reaction of adsorbed MoO2Br2 with adsorbed H to give adsorbed MoO2Br and adsorbed HBr on Mo(321) pre-covered with 10.8 H atoms per nm², surface cell area 1.11 nm² by harmonic transition-state theory on optB88-vdW//rev-vdW-DF2 (remark: the same calculation in rev-vdW-DF2 missed its lab check on clean surfaces' barriers; it may split as it lands; a ligand has nearly left the adsorbed molecule; the layer rearranges into a higher form than its reference, and a lower one may exist; close to its periodic image, so may depend on the cell's size; the path's real top is probably higher; only an estimate, as no saddle converged; may be too fast, as any rise to the separated fragments isn't counted) -> log10 of the forward rate constant in s⁻¹ (200 °C, per site at unit coverages) -6.9, log10 of the forward rate constant in s⁻¹ (300 °C, per site at unit coverages) -3.1, log10 of the forward rate constant in s⁻¹ (400 °C, per site at unit coverages) -0.4